Relaxed structures from a DFT study of Sc in place of Al paired with a vacancy of N at the 180° domain wall on (21-30) in wurtzite AlN

They can include metastable forms and reference structures, such as a clean host or a free molecule. Learned potentials proposed many of the starting structures, and made any amorphous part.

The defect with the wall at one place (Al161N161Sc, charge +1), relaxed in r2SCAN+rVV10:
323
Lattice="14.9181 0 0 0 8.2116 0 -0.0002 2.931 27.5021" pbc="T T T"
N 2.64 0.24 0.378
N 7.61 0.241 0.376
N 12.584 0.242 0.381
Al 4.555 0.253 0.386
Al 9.524 0.253 0.387
Al 14.498 0.254 0.392
N 0.153 1.984 0.722
Al 2.068 1.97 0.725
N 5.124 1.985 0.717
Al 7.039 1.971 0.722
N 10.095 1.984 0.717
Al 12.01 1.972 0.725
N 2.636 5.526 1.4
Al 4.556 5.53 1.41
N 7.606 5.527 1.399
Al 9.526 5.53 1.41
N 12.579 5.528 1.404
Al 14.499 5.53 1.417
N 0.166 7.279 1.716
Al 2.052 7.272 1.708
N 5.138 7.279 1.713
Al 7.024 7.272 1.707
N 10.109 7.279 1.713
Al 11.995 7.273 1.709
N 2.65 2.589 2.393
Al 4.54 2.588 2.389
N 7.621 2.589 2.392
Al 9.511 2.588 2.389
N 12.594 2.59 2.393
Al 14.485 2.588 2.392
N 0.164 4.34 2.734
Al 2.055 4.345 2.726
N 5.136 4.341 2.731
Al 7.027 4.345 2.725
N 10.107 4.341 2.73
Al 11.998 4.346 2.727
N 2.644 7.865 3.404
Al 4.541 7.868 3.409
N 7.617 7.866 3.403
Al 9.513 7.868 3.409
N 12.589 7.866 3.405
Al 14.486 7.868 3.411
N 0.159 1.414 3.746
Al 2.056 1.411 3.746
N 5.131 1.414 3.745
Al 7.028 1.411 3.745
N 10.103 1.414 3.744
Al 12.001 1.412 3.746
N 2.645 4.929 4.421
Al 4.541 4.929 4.424
N 7.617 4.929 4.42
Al 9.513 4.929 4.423
N 12.59 4.929 4.421
Al 14.487 4.929 4.426
N 0.158 6.689 4.758
Al 2.057 6.689 4.756
N 5.131 6.689 4.757
Al 7.029 6.689 4.755
N 10.103 6.689 4.756
Al 12.002 6.689 4.755
N 2.644 1.998 5.44
Al 4.543 1.997 5.439
N 7.616 1.998 5.439
Al 9.515 1.997 5.438
N 12.589 1.998 5.439
Al 14.488 1.997 5.439
N 0.158 3.757 5.776
Al 2.054 3.758 5.77
N 5.13 3.757 5.776
Al 7.026 3.758 5.77
N 10.103 3.757 5.774
Al 11.999 3.758 5.769
Al 4.541 7.275 6.448
Al 9.513 7.275 6.447
Al 14.486 7.275 6.448
N 2.643 7.273 6.452
N 7.615 7.273 6.451
N 12.589 7.273 6.451
N 0.157 0.82 6.792
Al 2.053 0.819 6.784
N 5.129 0.821 6.793
Al 7.025 0.819 6.784
N 10.101 0.821 6.791
Al 11.998 0.819 6.783
N 2.648 4.346 7.466
Al 4.538 4.341 7.469
N 7.619 4.346 7.466
Al 9.509 4.341 7.467
N 12.593 4.346 7.465
Al 14.484 4.341 7.468
N 0.161 6.096 7.803
Al 2.051 6.098 7.805
N 5.132 6.098 7.805
Al 7.022 6.099 7.804
N 10.105 6.097 7.803
Al 11.995 6.099 7.803
N 2.649 1.407 8.483
Al 4.536 1.414 8.487
N 7.62 1.408 8.482
Al 9.506 1.414 8.484
N 12.594 1.408 8.481
Al 14.48 1.413 8.484
N 0.146 3.159 8.794
Al 2.067 3.156 8.783
N 5.117 3.16 8.798
Al 7.037 3.158 8.784
N 10.089 3.159 8.793
Al 12.008 3.156 8.78
N 2.634 6.701 9.48
Al 4.55 6.715 9.472
N 7.605 6.703 9.478
Al 9.52 6.715 9.468
N 12.58 6.703 9.476
Al 14.494 6.715 9.468
N 0.15 8.444 9.815
Al 2.065 8.433 9.806
N 5.12 8.446 9.82
Al 7.035 8.434 9.807
N 10.092 8.445 9.815
Al 12.006 8.433 9.802
Al 0.248 3.768 10.562
N 2.162 3.755 10.57
Al 5.221 3.768 10.57
N 7.134 3.757 10.569
Al 10.191 3.768 10.564
N 12.105 3.757 10.563
Al 2.736 5.485 10.905
N 4.649 5.5 10.911
Al 7.706 5.487 10.904
N 9.621 5.499 10.905
Al 12.678 5.486 10.899
N 14.594 5.497 10.906
Al 0.247 9.043 11.584
N 2.165 9.041 11.591
Al 5.22 9.045 11.594
N 7.139 9.043 11.591
Al 10.189 9.045 11.587
N 12.11 9.042 11.585
Al 2.753 2.575 11.888
N 4.637 2.583 11.908
Al 7.721 2.577 11.888
N 9.608 2.582 11.9
Al 12.692 2.575 11.877
N 14.58 2.58 11.897
Al 0.264 6.1 12.564
N 2.153 6.103 12.585
Al 5.237 6.104 12.573
N 7.126 6.105 12.583
Al 10.206 6.103 12.566
N 12.098 6.103 12.578
Al 2.752 7.86 12.906
N 4.64 7.858 12.926
Al 7.72 7.861 12.908
N 9.612 7.856 12.918
Al 12.69 7.858 12.897
N 14.582 7.853 12.913
Al 0.265 3.173 13.571
N 2.158 3.168 13.598
Al 5.237 3.173 13.595
N 7.132 3.17 13.595
Al 10.203 3.174 13.583
N 12.101 3.17 13.582
Al 2.752 4.927 13.93
N 4.646 4.931 13.94
Al 7.719 4.929 13.93
N 9.618 4.93 13.932
Al 12.689 4.924 13.919
N 14.589 4.923 13.933
Al 0.266 8.438 14.586
N 2.157 8.445 14.613
Al 5.24 8.447 14.612
N 7.135 8.447 14.613
Al 10.203 8.445 14.601
N 12.102 8.444 14.604
Al 2.754 1.991 14.938
Al 7.721 1.996 14.94
N 9.622 1.995 14.942
Al 12.68 1.992 14.913
N 14.582 1.985 14.927
N 4.648 1.997 14.956
Al 0.267 5.502 15.61
N 2.157 5.514 15.634
Al 5.239 5.514 15.626
N 7.135 5.516 15.629
Al 10.205 5.514 15.616
N 12.107 5.508 15.621
Al 12.682 7.265 15.938
N 14.582 7.265 15.946
Al 2.758 7.275 15.957
N 4.649 7.275 15.974
Al 7.724 7.275 15.96
N 9.623 7.273 15.962
Al 0.263 2.594 16.57
Al 5.255 2.585 16.641
N 7.152 2.583 16.644
Al 10.191 2.591 16.625
N 12.107 2.59 16.617
N 2.145 2.578 16.65
Al 2.756 4.349 16.988
N 4.65 4.339 16.987
Al 7.727 4.347 16.98
N 9.627 4.346 16.98
N 14.591 4.329 16.999
Al 12.685 4.35 16.979
Al 0.267 7.835 17.603
N 12.106 7.848 17.643
Al 10.191 7.85 17.653
N 2.149 7.878 17.659
Al 5.257 7.863 17.66
N 7.154 7.865 17.661
Al 12.59 9.606 17.94
Al 2.786 9.625 17.993
N 4.668 9.622 17.993
Al 7.737 9.625 18.003
N 9.657 9.625 18.001
N 2.163 4.944 18.677
Al 5.249 4.933 18.679
N 7.148 4.93 18.677
Al 10.206 4.933 18.673
N 12.105 4.942 18.666
Al 0.275 4.98 18.679
Al 2.762 6.7 19.026
N 4.656 6.697 19.014
Al 7.728 6.69 19.02
N 9.627 6.69 19.017
Al 12.687 6.699 19.022
N 14.592 6.752 19.01
Sc 0.154 10.192 19.632
N 2.215 10.211 19.685
Al 5.244 10.212 19.699
N 7.148 10.209 19.692
Al 10.234 10.21 19.698
N 12.212 10.205 19.677
Al 2.768 3.77 20.04
N 4.661 3.765 20.032
Al 7.736 3.755 20.035
N 9.648 3.752 20.03
Al 12.682 3.81 20.049
N 14.563 3.893 20.057
N 2.166 7.277 20.714
Al 5.25 7.279 20.716
N 7.148 7.279 20.71
Al 10.206 7.27 20.718
N 12.103 7.265 20.712
Al 0.274 7.255 20.751
N 9.648 9.043 21.045
Al 2.768 9.036 21.064
N 4.662 9.036 21.053
Al 7.736 9.04 21.053
Al 12.682 9.007 21.099
N 14.564 8.97 21.15
N 2.169 4.346 21.729
Al 5.249 4.345 21.732
N 7.147 4.343 21.722
Al 10.204 4.345 21.743
N 12.098 4.345 21.739
Al 0.275 4.363 21.766
Al 2.763 6.105 22.079
N 4.658 6.105 22.064
Al 7.725 6.104 22.073
N 9.622 6.105 22.069
Al 12.696 6.102 22.087
N 14.593 6.103 22.096
N 2.167 9.623 22.75
N 7.146 9.622 22.742
Al 0.271 9.617 22.799
Al 5.247 9.623 22.753
Al 10.203 9.625 22.764
N 12.099 9.626 22.761
Al 2.761 3.172 23.088
N 4.656 3.173 23.079
Al 7.726 3.173 23.087
N 9.621 3.174 23.086
Al 12.696 3.172 23.095
N 14.595 3.17 23.089
Al 0.268 6.696 23.788
N 2.166 6.689 23.763
Al 5.241 6.691 23.766
N 7.137 6.687 23.76
Al 10.208 6.691 23.77
N 12.107 6.691 23.767
Al 2.76 8.446 24.108
N 4.655 8.449 24.101
Al 7.725 8.445 24.104
N 9.62 8.447 24.104
Al 12.698 8.446 24.118
N 14.594 8.447 24.135
Al 0.267 3.757 24.797
N 2.159 3.761 24.774
Al 5.241 3.757 24.786
N 7.131 3.761 24.773
Al 10.211 3.757 24.79
N 12.103 3.762 24.779
Al 2.756 5.514 25.127
N 4.646 5.513 25.113
Al 7.727 5.514 25.125
N 9.617 5.513 25.115
Al 12.699 5.515 25.131
N 14.59 5.512 25.123
Al 0.272 9.043 25.828
N 2.158 9.035 25.796
Al 5.242 9.042 25.807
N 7.128 9.035 25.791
Al 10.211 9.042 25.81
N 12.097 9.037 25.801
Al 2.74 10.785 26.105
N 4.659 10.788 26.106
Al 7.709 10.784 26.103
N 9.629 10.788 26.107
Al 12.682 10.785 26.109
N 14.603 10.789 26.114
Al 0.253 6.131 26.799
N 2.168 6.118 26.791
Al 5.226 6.131 26.791
N 7.14 6.118 26.788
Al 10.196 6.131 26.793
N 12.112 6.12 26.793
Al 2.741 7.849 27.13
Al 7.71 7.849 27.127
N 4.655 7.862 27.129
N 9.623 7.861 27.13
Al 12.683 7.85 27.134
N 14.598 7.86 27.14

The defect with the wall at one place (Al161N161Sc, charge +1), relaxed in r2SCAN+rVV10:
323
Lattice="14.9181 0 0 0 8.2116 0 -0.0002 2.931 27.5021" pbc="T T T"
N 2.651 0.238 0.369
Al 4.566 0.249 0.369
N 7.623 0.238 0.375
Al 9.536 0.25 0.376
N 12.595 0.236 0.376
Al 14.509 0.249 0.368
N 0.163 1.978 0.711
Al 2.079 1.967 0.704
N 5.136 1.981 0.711
Al 7.051 1.969 0.71
N 10.107 1.981 0.717
Al 12.021 1.967 0.711
N 2.647 5.523 1.391
Al 4.568 5.526 1.393
N 7.618 5.524 1.397
Al 9.536 5.527 1.4
N 12.591 5.523 1.397
Al 14.51 5.524 1.39
N 0.177 7.273 1.703
Al 2.064 7.268 1.683
N 5.149 7.276 1.705
Al 7.035 7.27 1.694
N 10.12 7.276 1.714
Al 12.004 7.268 1.694
N 2.659 2.585 2.384
Al 4.551 2.585 2.372
N 7.63 2.587 2.389
Al 9.519 2.585 2.379
N 12.604 2.584 2.391
Al 14.493 2.582 2.37
N 0.174 4.334 2.719
Al 2.067 4.34 2.702
N 5.145 4.338 2.724
Al 7.037 4.343 2.713
N 10.116 4.339 2.732
Al 12.005 4.341 2.711
N 2.655 7.863 3.388
Al 4.553 7.867 3.389
N 7.624 7.863 3.401
Al 9.519 7.866 3.401
N 12.598 7.861 3.404
Al 14.491 7.866 3.377
N 0.167 1.405 3.739
Al 2.067 1.406 3.724
N 5.138 1.411 3.737
Al 7.037 1.41 3.735
N 10.11 1.413 3.746
Al 12.004 1.408 3.736
N 2.654 4.925 4.409
Al 4.553 4.926 4.407
N 7.621 4.928 4.419
Al 9.516 4.928 4.418
N 12.599 4.926 4.419
Al 14.49 4.919 4.392
N 0.174 6.678 4.733
Al 2.075 6.685 4.719
N 5.134 6.688 4.748
Al 7.035 6.689 4.745
Al 12.001 6.684 4.743
N 10.108 6.69 4.762
N 2.648 1.99 5.427
Al 4.551 1.995 5.421
N 7.62 1.997 5.435
Al 9.517 1.996 5.433
N 12.598 1.996 5.44
Al 14.489 1.984 5.416
Al 2.074 3.746 5.744
N 0.173 3.746 5.752
N 5.132 3.755 5.768
Al 7.032 3.756 5.766
N 10.106 3.757 5.78
Al 11.998 3.757 5.763
N 2.648 7.284 6.423
Al 4.564 7.284 6.431
Al 9.5 7.277 6.447
Al 14.493 7.285 6.377
N 7.603 7.276 6.451
N 12.61 7.271 6.456
N 0.164 0.81 6.806
Al 2.07 0.832 6.785
N 5.129 0.827 6.786
Al 7.029 0.828 6.787
N 10.105 0.821 6.793
Al 11.999 0.83 6.794
N 2.649 4.33 7.449
Al 14.489 4.318 7.409
Al 4.564 4.331 7.459
N 7.601 4.346 7.467
Al 9.498 4.345 7.466
N 12.606 4.36 7.464
Al 2.168 6.088 7.746
N 5.098 6.107 7.807
Al 7.018 6.107 7.809
N 10.088 6.104 7.8
Al 11.97 6.106 7.799
N 2.651 1.425 8.473
Al 4.55 1.415 8.479
N 7.608 1.412 8.483
Al 9.507 1.414 8.485
N 12.592 1.426 8.483
Al 14.48 1.461 8.484
N 0.164 3.234 8.816
Al 2.068 3.181 8.829
N 5.128 3.172 8.823
Al 7.027 3.172 8.827
N 10.099 3.178 8.82
Al 11.993 3.182 8.832
Sc 14.601 6.674 9.437
N 2.543 6.687 9.483
Al 4.522 6.692 9.505
N 7.607 6.691 9.498
Al 9.512 6.693 9.505
N 12.542 6.692 9.491
N 5.108 8.445 9.837
Al 7.02 8.449 9.841
N 10.094 8.458 9.838
Al 11.988 8.464 9.846
Al 2.074 8.504 9.855
N 0.193 8.586 9.863
N 2.652 3.747 10.518
Al 4.549 3.752 10.525
N 7.607 3.762 10.516
Al 9.505 3.761 10.523
N 12.589 3.759 10.521
Al 14.482 3.738 10.557
Al 2.073 5.489 10.905
N 5.108 5.525 10.851
Al 7.02 5.522 10.859
N 10.094 5.518 10.858
Al 11.988 5.518 10.87
N 0.192 5.453 10.955
N 2.657 9.039 11.545
Al 4.552 9.039 11.549
N 7.609 9.037 11.528
Al 9.507 9.039 11.538
N 12.587 9.04 11.534
Al 14.481 9.056 11.572
N 0.163 2.586 11.902
Al 2.06 2.584 11.893
N 5.134 2.587 11.875
Al 7.03 2.586 11.88
N 10.098 2.587 11.87
Al 11.993 2.587 11.885
N 7.61 6.104 12.548
N 2.656 6.108 12.567
Al 4.552 6.107 12.57
Al 9.509 6.105 12.559
N 12.588 6.105 12.556
Al 14.485 6.099 12.605
N 0.161 7.864 12.895
Al 2.06 7.866 12.902
N 5.135 7.867 12.893
Al 7.03 7.866 12.893
N 10.1 7.866 12.885
Al 11.995 7.866 12.895
N 2.649 3.173 13.573
Al 4.548 3.173 13.576
N 7.619 3.169 13.566
Al 9.515 3.172 13.572
N 12.59 3.171 13.569
Al 14.489 3.178 13.594
N 0.163 4.93 13.941
Al 2.058 4.928 13.925
N 5.136 4.93 13.91
Al 7.031 4.927 13.91
N 10.101 4.931 13.907
Al 11.996 4.928 13.914
N 2.654 8.455 14.585
Al 4.546 8.451 14.597
N 7.625 8.454 14.579
Al 9.516 8.45 14.592
N 12.597 8.454 14.58
Al 14.489 8.451 14.603
N 0.167 1.994 14.929
Al 2.058 1.997 14.937
N 5.14 1.995 14.921
Al 7.03 1.996 14.931
N 10.111 1.995 14.919
Al 12 1.996 14.933
N 2.66 5.519 15.607
Al 4.546 5.524 15.616
N 7.629 5.517 15.598
Al 9.514 5.524 15.613
N 12.599 5.517 15.602
Al 14.485 5.525 15.634
N 0.154 7.271 15.92
Al 2.075 7.267 15.916
N 5.128 7.27 15.914
Al 7.048 7.266 15.909
N 10.098 7.27 15.912
Al 12.017 7.267 15.911
N 2.646 2.602 16.599
Al 4.561 2.613 16.599
N 7.617 2.599 16.595
Al 9.531 2.613 16.597
N 12.589 2.599 16.597
Al 14.504 2.613 16.605
N 0.159 4.342 16.946
Al 2.074 4.332 16.94
N 5.133 4.343 16.936
Al 7.047 4.331 16.933
N 10.103 4.344 16.935
Al 12.016 4.33 16.936
Al 0.259 7.879 17.701
N 2.174 7.867 17.689
Al 5.233 7.877 17.695
N 7.147 7.865 17.685
Al 10.202 7.877 17.695
N 12.117 7.865 17.686
Al 2.747 9.596 18.034
N 4.662 9.609 18.026
Al 7.718 9.595 18.031
N 9.633 9.609 18.025
Al 12.689 9.595 18.033
N 14.604 9.609 18.03
Al 0.259 4.943 18.726
N 2.178 4.941 18.712
Al 5.231 4.943 18.718
N 7.151 4.939 18.707
Al 10.201 4.942 18.718
N 12.122 4.939 18.708
Al 2.762 6.686 19.017
N 4.648 6.692 19.022
Al 7.733 6.685 19.015
N 9.62 6.692 19.021
Al 12.705 6.685 19.016
N 14.592 6.692 19.024
Al 0.273 10.213 19.7
N 2.164 10.214 19.702
Al 5.247 10.212 19.697
N 7.137 10.213 19.7
Al 10.218 10.212 19.697
N 12.108 10.213 19.701
Al 2.759 3.758 20.035
N 4.65 3.753 20.038
Al 7.731 3.758 20.033
N 9.622 3.753 20.039
Al 12.703 3.758 20.034
N 14.594 3.753 20.042
Al 0.272 7.281 20.719
N 2.168 7.279 20.713
Al 5.245 7.281 20.717
N 7.141 7.278 20.711
Al 10.217 7.28 20.718
N 12.113 7.278 20.712
Al 2.757 9.036 21.054
N 4.654 9.038 21.052
Al 7.73 9.036 21.053
N 9.627 9.038 21.053
Al 12.701 9.036 21.054
N 14.599 9.038 21.054
Al 0.271 4.342 21.734
N 2.168 4.342 21.73
Al 5.245 4.342 21.731
N 7.141 4.342 21.729
Al 10.216 4.342 21.732
N 12.112 4.342 21.73
Al 2.756 6.102 22.063
N 4.655 6.101 22.064
Al 7.729 6.102 22.063
N 9.627 6.101 22.065
Al 12.7 6.102 22.064
N 14.599 6.101 22.066
Al 0.269 9.621 22.747
N 2.168 9.622 22.747
Al 5.243 9.621 22.745
N 7.141 9.622 22.747
Al 10.215 9.621 22.747
N 12.113 9.622 22.748
Al 2.759 3.17 23.077
N 4.655 3.17 23.082
Al 7.731 3.17 23.078
N 9.627 3.17 23.084
Al 12.703 3.17 23.078
N 14.599 3.169 23.084
Al 0.271 6.688 23.756
N 2.169 6.685 23.759
Al 5.245 6.688 23.755
N 7.142 6.685 23.759
Al 10.217 6.688 23.756
N 12.114 6.685 23.76
Al 2.76 8.443 24.091
N 4.656 8.445 24.099
Al 7.733 8.443 24.092
N 9.629 8.445 24.101
Al 12.704 8.443 24.092
N 14.601 8.445 24.1
Al 0.274 3.753 24.775
N 2.165 3.759 24.772
Al 5.248 3.754 24.775
N 7.139 3.759 24.774
Al 10.219 3.754 24.777
N 12.11 3.758 24.774
Al 2.763 5.511 25.11
N 4.653 5.51 25.11
Al 7.735 5.512 25.112
N 9.625 5.51 25.113
Al 12.706 5.511 25.113
N 14.597 5.509 25.111
Al 0.277 9.038 25.792
N 2.163 9.032 25.788
Al 5.252 9.038 25.792
N 7.138 9.032 25.79
Al 10.222 9.038 25.795
N 12.108 9.031 25.791
Al 2.749 10.78 26.087
N 4.668 10.783 26.101
Al 7.72 10.781 26.092
N 9.641 10.784 26.106
Al 12.69 10.78 26.091
N 14.611 10.783 26.102
Al 0.263 6.128 26.776
N 2.177 6.115 26.784
Al 5.238 6.128 26.776
N 7.152 6.115 26.786
Al 10.207 6.128 26.78
N 12.123 6.113 26.788
Al 2.751 7.846 27.11
Al 7.723 7.847 27.115
Al 12.692 7.845 27.113
N 4.665 7.858 27.122
N 9.637 7.859 27.128
N 14.607 7.857 27.122

The defect with the wall at one place (Al161N161Sc, charge +1), relaxed in r2SCAN+rVV10:
323
Lattice="14.9181 0 0 0 8.2116 0 -0.0002 2.931 27.5021" pbc="T T T"
N 2.642 0.239 0.376
N 7.613 0.239 0.375
N 12.586 0.239 0.375
Al 4.556 0.251 0.38
Al 9.527 0.251 0.378
Al 14.501 0.251 0.38
N 0.155 1.981 0.715
Al 2.07 1.969 0.717
N 5.126 1.982 0.715
Al 7.041 1.969 0.715
N 10.098 1.982 0.714
Al 12.013 1.969 0.715
N 2.638 5.525 1.398
Al 4.557 5.528 1.403
N 7.609 5.525 1.397
Al 9.529 5.528 1.401
N 12.583 5.525 1.397
Al 14.503 5.527 1.402
N 0.168 7.276 1.71
Al 2.054 7.27 1.699
N 5.14 7.277 1.711
Al 7.026 7.27 1.699
N 10.112 7.277 1.709
Al 11.998 7.27 1.697
N 2.651 2.587 2.391
Al 4.541 2.586 2.382
N 7.622 2.587 2.389
Al 9.512 2.586 2.38
N 12.596 2.587 2.388
Al 14.486 2.585 2.38
N 0.165 4.338 2.726
Al 2.056 4.343 2.717
N 5.137 4.339 2.729
Al 7.028 4.343 2.717
N 10.109 4.339 2.726
Al 12 4.343 2.715
N 2.646 7.863 3.401
Al 4.542 7.866 3.402
N 7.617 7.864 3.401
Al 9.513 7.866 3.399
N 12.591 7.864 3.398
Al 14.488 7.865 3.398
N 0.161 1.41 3.739
Al 2.058 1.409 3.738
N 5.131 1.412 3.744
Al 7.029 1.409 3.737
N 10.104 1.412 3.74
Al 12.002 1.409 3.733
N 2.646 4.926 4.419
Al 4.542 4.927 4.417
N 7.617 4.927 4.418
Al 9.513 4.927 4.414
N 12.592 4.927 4.415
Al 14.488 4.926 4.413
N 0.16 6.685 4.75
Al 2.059 6.687 4.747
Al 7.029 6.687 4.747
Al 12.002 6.686 4.742
N 5.131 6.687 4.755
N 10.104 6.686 4.751
N 2.645 1.995 5.438
Al 4.544 1.995 5.433
N 7.616 1.996 5.436
Al 9.514 1.996 5.427
N 12.591 1.996 5.431
Al 14.49 1.994 5.424
N 0.16 3.753 5.77
Al 2.057 3.755 5.763
N 5.13 3.756 5.775
Al 7.026 3.756 5.762
N 10.103 3.755 5.77
Al 11.999 3.755 5.757
N 2.644 7.27 6.45
Al 4.542 7.273 6.443
N 7.614 7.271 6.448
Al 9.51 7.274 6.436
N 12.59 7.271 6.443
Al 14.488 7.271 6.432
N 0.159 0.816 6.783
Al 2.057 0.816 6.778
N 5.127 0.82 6.793
Al 7.023 0.818 6.777
N 10.1 0.819 6.785
Al 11.995 0.816 6.765
N 2.647 4.342 7.466
Al 4.54 4.339 7.465
N 7.617 4.344 7.463
Al 9.507 4.34 7.457
N 12.594 4.343 7.458
Al 14.485 4.335 7.456
N 0.162 6.091 7.792
Al 2.055 6.095 7.797
N 5.131 6.097 7.805
Al 7.022 6.098 7.798
N 10.104 6.096 7.795
Al 11.991 6.095 7.785
N 2.649 1.403 8.487
Al 4.539 1.412 8.486
N 7.619 1.408 8.478
Al 9.502 1.415 8.472
N 12.593 1.407 8.466
Al 14.476 1.414 8.46
N 0.146 3.152 8.791
Al 2.071 3.154 8.781
N 5.115 3.16 8.8
Al 7.036 3.157 8.78
N 10.089 3.159 8.788
Al 12.006 3.154 8.767
Al 14.485 6.708 9.441
N 2.635 6.698 9.479
Al 4.557 6.715 9.472
N 7.608 6.7 9.474
Al 9.519 6.714 9.458
N 12.575 6.702 9.464
N 0.143 8.436 9.795
Al 2.067 8.426 9.803
N 5.125 8.447 9.824
Al 7.042 8.433 9.803
N 10.092 8.447 9.807
Al 11.998 8.434 9.774
Al 0.248 3.753 10.555
N 2.155 3.754 10.575
Al 5.225 3.765 10.572
N 7.139 3.756 10.568
Al 10.191 3.767 10.557
N 12.109 3.75 10.556
Al 2.745 5.483 10.901
N 4.652 5.499 10.914
Al 7.711 5.487 10.902
N 9.631 5.501 10.899
Al 12.664 5.48 10.877
N 14.582 5.488 10.882
Al 0.213 9.044 11.539
N 2.127 9.036 11.605
Al 5.246 9.048 11.597
N 7.164 9.042 11.586
Al 10.175 9.052 11.574
N 12.122 9.053 11.558
Al 2.749 2.578 11.902
N 4.636 2.578 11.908
Al 7.731 2.582 11.892
N 9.62 2.588 11.9
Al 12.684 2.591 11.892
N 14.575 2.576 11.923
Al 0.267 6.074 12.515
N 2.14 6.124 12.579
Al 5.257 6.106 12.575
N 7.148 6.109 12.58
Al 10.195 6.095 12.569
N 12.103 6.097 12.563
Al 2.782 7.868 12.91
N 4.66 7.86 12.915
Al 7.738 7.866 12.919
N 9.65 7.863 12.923
Al 12.605 7.851 12.853
Al 0.274 3.225 13.602
N 2.161 3.187 13.598
Al 5.247 3.177 13.601
N 7.146 3.172 13.594
Al 10.206 3.179 13.596
N 12.103 3.187 13.586
Al 2.76 4.941 13.948
N 4.655 4.94 13.934
Al 7.727 4.931 13.94
N 9.626 4.935 13.935
Al 12.685 4.942 13.943
N 14.59 5 13.93
Sc 0.16 8.432 14.557
N 2.217 8.449 14.61
N 7.147 8.449 14.611
Al 10.237 8.45 14.618
N 12.215 8.444 14.594
Al 5.243 8.451 14.622
N 9.649 1.992 14.949
Al 2.767 2.012 14.96
N 4.661 2.006 14.951
Al 7.734 1.996 14.953
Al 12.68 2.051 14.967
N 14.564 2.133 14.977
N 2.166 5.518 15.635
Al 5.251 5.52 15.636
N 7.149 5.521 15.629
Al 10.206 5.512 15.638
N 12.103 5.507 15.632
Al 0.275 5.497 15.672
Al 12.683 7.249 16.019
Al 2.769 7.276 15.987
N 4.663 7.276 15.974
Al 7.736 7.282 15.972
N 9.649 7.284 15.964
N 14.564 7.211 16.071
N 7.149 2.584 16.642
Al 0.275 2.604 16.687
N 2.17 2.587 16.651
Al 5.25 2.586 16.652
Al 10.204 2.587 16.662
N 12.099 2.585 16.659
Al 2.764 4.346 17
N 4.659 4.346 16.985
Al 7.726 4.346 16.993
N 9.623 4.346 16.988
Al 12.696 4.343 17.007
N 14.594 4.345 17.016
Al 0.274 7.858 17.718
N 2.169 7.864 17.67
Al 5.25 7.864 17.672
N 7.148 7.863 17.661
Al 10.206 7.867 17.681
N 12.1 7.867 17.679
Al 2.761 9.624 18.013
N 4.658 9.624 18.001
Al 7.726 9.624 18.01
N 9.622 9.625 18.007
Al 12.696 9.624 18.018
N 14.596 9.621 18.01
Al 0.269 4.938 18.709
N 2.167 4.934 18.683
Al 5.243 4.932 18.688
N 7.139 4.931 18.68
Al 10.21 4.932 18.691
N 12.108 4.934 18.686
Al 2.76 6.691 19.033
N 4.656 6.692 19.02
Al 7.725 6.69 19.027
N 9.622 6.69 19.022
Al 12.697 6.691 19.041
N 14.594 6.69 19.054
Al 0.267 10.211 19.714
N 2.165 10.21 19.698
Al 5.241 10.21 19.703
N 7.137 10.21 19.696
Al 10.21 10.211 19.707
N 12.109 10.211 19.702
Al 2.755 3.758 20.044
N 4.651 3.758 20.034
Al 7.725 3.758 20.041
N 9.623 3.758 20.036
Al 12.697 3.759 20.047
N 14.595 3.757 20.044
Al 0.269 7.279 20.741
N 2.166 7.278 20.718
Al 5.24 7.278 20.72
N 7.137 7.278 20.713
Al 10.209 7.278 20.723
N 12.106 7.279 20.722
Al 2.754 9.038 21.06
N 4.651 9.037 21.052
Al 7.724 9.037 21.057
N 9.622 9.037 21.054
Al 12.697 9.037 21.063
N 14.595 9.038 21.06
Al 0.266 4.344 21.742
N 2.163 4.345 21.73
Al 5.239 4.344 21.733
N 7.136 4.344 21.727
Al 10.21 4.344 21.735
N 12.107 4.345 21.732
Al 2.754 6.103 22.075
N 4.65 6.103 22.067
Al 7.724 6.103 22.072
N 9.621 6.103 22.068
Al 12.696 6.103 22.078
N 14.594 6.101 22.079
N 2.163 9.624 22.749
N 7.135 9.623 22.746
Al 0.264 9.624 22.758
Al 5.237 9.623 22.752
Al 10.208 9.623 22.753
N 12.107 9.624 22.75
Al 2.753 3.172 23.085
N 4.649 3.172 23.082
Al 7.725 3.171 23.083
N 9.621 3.172 23.083
Al 12.697 3.172 23.087
N 14.594 3.171 23.088
Al 0.265 6.689 23.77
N 2.163 6.687 23.764
Al 5.238 6.689 23.763
N 7.135 6.687 23.76
Al 10.209 6.689 23.764
N 12.106 6.688 23.765
Al 2.754 8.445 24.1
N 4.649 8.447 24.101
Al 7.725 8.445 24.098
N 9.621 8.447 24.101
Al 12.698 8.445 24.101
N 14.594 8.447 24.104
Al 0.267 3.756 24.785
N 2.158 3.76 24.775
Al 5.239 3.755 24.782
N 7.13 3.76 24.773
Al 10.211 3.755 24.782
N 12.102 3.76 24.776
Al 2.755 5.513 25.121
N 4.645 5.511 25.113
Al 7.726 5.513 25.119
N 9.616 5.511 25.113
Al 12.699 5.513 25.122
N 14.59 5.511 25.117
Al 0.27 9.04 25.803
N 2.156 9.034 25.792
Al 5.242 9.04 25.8
N 7.128 9.034 25.791
Al 10.214 9.04 25.801
N 12.1 9.034 25.793
Al 2.739 10.783 26.098
N 4.659 10.786 26.105
Al 7.71 10.783 26.097
N 9.63 10.786 26.104
Al 12.684 10.783 26.098
N 14.604 10.785 26.106
Al 0.255 6.129 26.787
N 2.17 6.117 26.789
Al 5.227 6.13 26.785
N 7.141 6.116 26.787
Al 10.198 6.13 26.785
N 12.113 6.117 26.789
Al 2.741 7.848 27.121
Al 7.712 7.848 27.12
Al 12.685 7.848 27.121
N 4.655 7.86 27.127
N 9.626 7.86 27.126
N 14.6 7.859 27.127
